DFT results

Compound, Space group, Method, Remark, Enthalpy of formation [eV atom⁻¹]
cubic SrCaSc4O8, F-43m, BLYP, doubtful: it includes the strain energy of another functional's geometry, -3.5